an interstitial O2 molecule in amorphous In-Ga-Zn oxide (In:Ga:Zn = 4:2:3) by DFT-r2SCAN (remark: a learned potential made the glass; not checked against measurements, and a related check on crystals missed) => standard deviation over sites beside voids of the effective correlation energy U 0.15 eV
gallium phosphide (GaP), Mg–O defect pair (MgGa–OP), charge -1, spin 1/2, about Cs symmetry, nucleus: Mg with 1 O at 2.00 Å and 3 P at 2.53 to 2.54 Å, part of the defect, 3.41 Å from the atom with the most spin by DFT-HSE06 (remark: the isotropic part lacks core polarization) => isotropic ²⁵Mg hyperfine coupling a -2.28 MHz, axial ²⁵Mg hyperfine coupling b (A∥ = a + 2b) -0.42 MHz
an O vacancy with added Cl near the interface of amorphous SiO2 on amorphous InGaZnO4, 0.8 Å into the amorphous InGaZnO4 from interface 1 by TASK (remark: one site in one model; one charge is only metastable; the glass itself may hold the carrier; involves a charge at which the stack's own anions bond to each other; the same calculation in HSE06 missed its lab check) => transition level above valence band of amorphous InGaZnO4 (+3/+2) -0.86 eV
monoclinic zirconia, Y–Y defect pair (YZr–YZr), charge -1, spin 1/2, about C1 symmetry, nucleus: Y with 7 O at 2.18 to 2.34 Å, part of the defect, 2.34 Å from the atom with the most spin by PBEsol on HSE06 geometries (remark: this charge is never the stable one) => net spin on the atom (in its Voronoi cell) -0.005 electrons
non-crystalline In–Ga–Zn oxide with [In]:[Ga]:[Zn] = 1:3:2, Ga atom (bonded to 5 O; 3.73 Å from the defect) at an O vacancy (charge 0; the missing O was bonded to 1 In and 2 Ga; nearest metals Ga at 1.6 Å, Ga at 1.8 Å, In at 2.5 Å, Ga at 3.0 Å and Zn at 3.2 Å) by DFT-r2SCAN (remark: not checked against measurements; a learned potential made the glass; with the core hole its sign may differ) => initial-state Ga 1s binding-energy shift (relative to its element's mean in the defect-free film) 0.01 eV, initial-state Ga 1s binding-energy shift (relative to the same atom without the defect) 0.15 eV
beta-Si₃N₄ (0001) (clean surface), C atom (in C9H24HfN3; bonded to 3 H, N and Hf) of the adsorbed product of the step Hf(NEtMe)4 → Hf(NEtMe)3* + NEtMe*, 0.67 nm⁻² coverage by PBEsol ΔSCF on r2SCAN+rVV10 geometries (remark: not checked against measurements; the surface is metastable, as it has a lower form; the product may have lower forms) => core-level C 1s binding-energy shift (relative to C bonded to 3 H and N in gaseous Hf(NEtMe)4, a mean over 4 such atoms) 1.80 eV
non-crystalline In–Ga–Zn oxide with [In]:[Ga]:[Zn] = 3:1:1, O atom (bonded to 2 In and 1 Ga at 1.86 to 2.18 Å) (the higher in coupling of 2 such), pristine, quenched model 5 by r2SCAN with semicore states (remark: such values missed their lab check; a learned potential made the glass) => quadrupole coupling C_Q of ¹⁷O 4.97 MHz
corundum (alumina), Te-for-O substitution (TeO), spin magnetic moments of 0 and 1 μB in charge states 0 and -1, respectively by HISS (remark: one charge is never the lowest (negative U); one vibration describes it poorly; such values missed their lab check) => Huang Rhys factor (charge 0, from the geometry of charge -1) 92, effective phonon energy (charge 0, along the 0/-1 configuration coordinate) 27 meV, effective phonon energy (charge -1, along the 0/-1 configuration coordinate) 32 meV, emission width at 0 K (hole capture at charge -1) 0.68 eV
(1̄11) surface of monoclinic HfO₂, originally clean, then F-substituted (O replaced by 2 F, 5.3 per nm²), recoil ejection of HfF4 from the surface, HfF₄ (bridging ligands included) kicked normal to and out of the surface, 3 Hf-O, 1 Hf-F and 4 F-Hf bonds to the surface, Hf lying 1.86 Å below the top atom, 1.31 nm² lateral cell, 0 K by DFT-r2SCAN (remark: not checked against measurements) => frozen-atom removal energy (to take neutral HfF4 far away with every atom frozen) 15.97 eV
aluminum nitride (AlN), Si–Ti defect pair (SiAl–TiAl), charge +1, spin 1/2, about C1 symmetry, nucleus: Al with 4 N at 1.88 to 1.89 Å, 3.14 Å from the atom with the most spin by DD-PBE0 on HSE06 geometries (remark: the isotropic part lacks core polarization) => isotropic ²⁷Al hyperfine coupling a 9.71 MHz, axial ²⁷Al hyperfine coupling b (A∥ = a + 2b) 0.88 MHz
bare NiAl(110), ordered monolayer of the phosphonic acid C4H11O3P (R-PO(OH)2 → RPO3H* + ½ H2, R = butyl) by r2SCAN+rVV10 on rev-vdW-DF2 geometries (remark: not checked against measurements; a small difference, which magnifies errors) => reaction energy per added molecule (on going from 3.46 to 4.33 per nm², negative if favourable) -2.9 eV
elementary step SiHCl₃(ads) → SiHCl₂(ads) + Cl(ads) on CO-precovered (5.7 nm⁻²) δ-Ni₂Si(100) with Ni termination, indexed in the b < a < c setting, in-plane cell area 1.05 nm² by harmonic transition-state theory on optB88-vdW//rev-vdW-DF2 (remark: the same calculation in rev-vdW-DF2 missed its lab check on clean surfaces' barriers; the saddle has no imaginary mode on a rigid slab; the layer rearranges into a higher form than its reference, and a lower one may exist; the barrier may be too low, as DFT didn't follow the whole path) => log10 of the reaction probability per collision from the gas (300 °C, if the layer doesn't block it) -2.9